Calculated properties

r2SCAN predicts that ReTaS2Te2 (110) (space group Imm2, No. 44) (10.2 Å thick film) has a density of states within about 0.2 eV of the Fermi energy of 0.416 states/eV per atom.
PBEsol predicts that Mo3W (100) (space group C2/m, No. 12) (8.9 Å thick film) (remark: doubtful) has a density of states within about 0.2 eV of the Fermi energy of 0.876 states/eV per atom.
r2SCAN gives a (001) film of HfSi2 (about 9 Å thick, with Zr for the outermost Hf) a density of states within about 0.2 eV of the Fermi energy of 0.333 states/eV per atom.
PBE predicts that Ni2In-type AlZr2 has a density of states within about 0.2 eV of the Fermi energy of 0.905 states/eV per atom.
PBE gives rhombohedral bismuth (10-11) (space group R-3m, No. 166) (11.3 Å thick film) (remark: doubtful) a density of states within about 0.2 eV of the Fermi energy of 0.196 states/eV per atom.
WC gives a thin film exposing the (111) face of In3Y (thickness ≈ 10 Å, Al substituted for the outermost In) (remark: doubtful) a density of states within about 0.2 eV of the Fermi energy of 0.603 states/eV per atom.
r2SCAN predicts that Ca2N (dicalcium nitride) (space group R-3m, No. 166) has a density of states within about 0.2 eV of the Fermi energy of 0.266 states/eV per atom and a mean magnitude of the group velocity on the Fermi surface of 5.208 10⁵ m/s.
LDA predicts that Ti2Ag2SiGe (100) (space group Pmn2_1, No. 31) (5.7 Å thick film) has a density of states within about 0.2 eV of the Fermi energy of 0.797 states/eV per atom.
r²SCAN+rVV10 predicts that delafossite CoPtO2 (11-20) (7.1 Å thick film) has a density of states within about 0.2 eV of the Fermi energy of 0.401 states/eV per atom.
MS2 gives the (100) facet of GaBi (gallium bismuthide) (space group P4/nmm, No. 129) (4.7 Å thick film) a density of states within about 0.2 eV of the Fermi energy of 0.294 states/eV per atom.
PBEsol gives Mo6C5 (110) (space group C2/m, No. 12) (8.8 Å thick film) a density of states within about 0.2 eV of the Fermi energy of 0.462 states/eV per atom.
PBE predicts that NiIrGeSi (space group Pmn2_1, No. 31) has a density of states within about 0.2 eV of the Fermi energy of 0.191 states/eV per atom.
r2SCAN gives a thin film exposing the (110) face of Cu (copper) (thickness ≈ 9 Å, Au substituted for the outermost Cu) (remark: doubtful) a density of states within about 0.2 eV of the Fermi energy of 0.272 states/eV per atom.
PBE predicts that PtIrSi2 (010) (space group P2_1/m, No. 11) (7.1 Å thick film) has a density of states within about 0.2 eV of the Fermi energy of 0.451 states/eV per atom.
PBE predicts that PtSeTe (space group P3m1, No. 156) has a density of states within about 0.2 eV of the Fermi energy of 0.332 states/eV per atom.
PBE+D3(BJ) gives a two-dimensional (2D) nanosheet of SnCuO2 (space group P4mm, No. 99) (3 layers thick) a density of states within about 0.2 eV of the Fermi energy of 0.339 states/eV per atom.